crystal, space group, system, theory, remark, result
β-silicon nitride, P63/m, "titanium at the silicon position, charge -2, spin 1, about Cs symmetry, nucleus: Si with 4 N at 1.72 to 1.74 Å, 4.66 Å from the atom with the most spin", PBEsol on HSE06 geometries, -, spin-up minus spin-down electron count in the atom's Voronoi cell 0.009 electrons
monoclinic hafnium oxide, P21/c, "tungsten at the hafnium position, charge 0, spin 1, about C1 symmetry, nucleus: Hf with 7 O at 2.04 to 2.25 Å, 3.4 Å from the atom with the most spin", PBEsol on HSE06 geometries, -, spin-up minus spin-down electron count in the atom's Voronoi cell 0.009 electrons
diamond cubic Si, Fd-3m, "Ag on Si's site, charge -1, spin 1, about C3v symmetry, nucleus: Si with 4 Si at 2.36 Å, 5.94 Å from the atom with the most spin, mean of 6 alike", PBEsol on HSE06 geometries, the ground state is unsure, spin-up minus spin-down electron count in the atom's Voronoi cell 0.034 electrons
4H-silicon carbide, P63mc, "copper at the silicon position, 4H polytype, charge +1, spin 1, on the hexagonal site of Si, about C1 symmetry, nucleus: Si with 4 C at 1.86 to 1.89 Å, 1.86 Å from the atom with the most spin", PBEsol on HSE06 geometries, -, spin-up minus spin-down electron count in the atom's Voronoi cell 0.014 electrons
beta-gallium oxide, -, "vacancy–germanium complex (V_Ga–Ge_Ga), charge -1, spin 1/2, on the Ga site with 4 O at a mean 1.84 Å and the Ga site with 4 O at a mean 1.84 Å, about Cs symmetry, nucleus: Ga with 4 O at 1.83 to 1.87 Å, 4.14 Å from the atom with the most spin, mean of 2 alike", PBEsol on HSE06 geometries, this charge is never the stable one, spin-up minus spin-down electron count in the atom's Voronoi cell 0.000 electrons
low quartz (silica), -, "magnesium–carbon complex (Mg_Si–C_O), charge 0, spin 1, about C1 symmetry, nucleus: Si with 3 O at 1.62 Å and 1 C at 1.84 Å, 1.84 Å from the atom with the most spin", PBEsol on HSE06 geometries, the ground state is unsure, spin-up minus spin-down electron count in the atom's Voronoi cell 0.100 electrons
HfZrO4 (HZO), Pc, "vacancy–vacancy complex (V_O–V_Hf), polar orthorhombic phase, Hf and Zr in alternate (001) planes, charge -1, spin 1/2, on the O site with 2 Hf and 1 Zr at a mean 2.11 Å, about C1 symmetry, nucleus: Hf with 8 O at 2.05 to 2.70 Å, 2.7 Å from the atom with the most spin", r2SCAN on HSE06 geometries, this charge is never the stable one, spin-up minus spin-down electron count in the atom's Voronoi cell -0.007 electrons
HfSiO4, I41/amd, "B on Si's site, charge 0, spin 1/2, about Cs symmetry, nucleus: Hf with 8 O at 2.08 to 2.37 Å, 2.37 Å from the atom with the most spin", r2SCAN on HSE06 geometries, -, spin-up minus spin-down electron count in the atom's Voronoi cell -0.009 electrons
C-type yttrium oxide, -, "vacancy–vacancy complex (V_O–V_O), charge +1, spin 1/2, about C2 symmetry, nucleus: Y with 5 O at 2.22 to 2.32 Å, 4.19 Å from the atom with the most spin, mean of 2 alike", r2SCAN on HSE06 geometries, -, spin-up minus spin-down electron count in the atom's Voronoi cell 0.114 electrons
zinc-blende SiGe, F-43m, "P on Si's site next to a vacancy of Si, an ordered alloy, charge 0, spin 1/2, about C1 symmetry, nucleus: Si with 4 Ge at 2.40 to 2.41 Å, 2.41 Å from the atom with the most spin", r2SCAN on HSE06 geometries, the ground state is unsure, spin-up minus spin-down electron count in the atom's Voronoi cell 0.045 electrons
diamond (carbon), -, "hydrogen–vacancy complex (H_i–V_C), charge 0, spin 3/2, about C3v symmetry, nucleus: C with 4 C at 1.49 to 1.55 Å, 1.49 Å from the atom with the most spin, mean of 3 alike", r2SCAN on HSE06 geometries, a state with opposed spins is lower; not HSE06's ground state, spin-up minus spin-down electron count in the atom's Voronoi cell 0.002 electrons
tetragonal rutile tin dioxide, -, "tin vacancy, charge -1, spin 1/2, about C1 symmetry, nucleus: Sn with 6 O at 1.92 to 2.25 Å, 3.0 Å from the atom with the most spin", r2SCAN on HSE06 geometries, the state is in doubt, spin-up minus spin-down electron count in the atom's Voronoi cell -0.002 electrons
GaP (gallium phosphide), -, "phosphorus vacancy, charge -2, spin 1/2, about C2 symmetry, nucleus: P with 4 Ga at 2.35 to 2.56 Å, 2.56 Å from the atom with the most spin, mean of 2 alike", PBEsol on HSE06 geometries, this charge is never the stable one, spin-up minus spin-down electron count in the atom's Voronoi cell 0.052 electrons
sinoite (disilicon dinitride oxide), -, "hydrogen–fluorine complex (H_i–F_O), charge -1, spin 1/2, about Cs symmetry, nucleus: Si with 1 H at 1.76 Å, 3 N at 1.79 to 1.81 Å, 1 F at 1.90 Å and 1 Si at 2.47 Å, with the most spin, mean of 2 alike", HSE, this charge is never the stable one, spin-up minus spin-down electron count in the atom's Voronoi cell 0.243 electrons; integrated s spin density inside the atomic PAW sphere 0.030 electrons; net p-electron spin within the atom's projector augmented-wave sphere 0.057 electrons; d-orbital spin population in the atom's PAW sphere 0.028 electrons
monoclinic ZrO2, P21/c, "interstitial Zr, charge +1, spin 1/2, about C1 symmetry, nucleus: Zr with 7 O at 2.13 to 2.29 Å and 1 Zr at 2.76 Å, 2.76 Å from the atom with the most spin", r2SCAN on HSE06 geometries, -, spin-up minus spin-down electron count in the atom's Voronoi cell 0.269 electrons
GaN (gallium nitride), -, "titanium at an interstitial site, charge +3, spin 1/2, about Cs symmetry, nucleus: Ti with 6 N at 1.83 to 2.68 Å and 5 Ga at 2.46 to 2.58 Å, part of the defect and with the most spin", HSE, -, spin-up minus spin-down electron count in the atom's Voronoi cell 0.841 electrons; integrated s spin density inside the atomic PAW sphere 0.006 electrons; net p-electron spin within the atom's projector augmented-wave sphere 0.007 electrons; d-orbital spin population in the atom's PAW sphere 0.804 electrons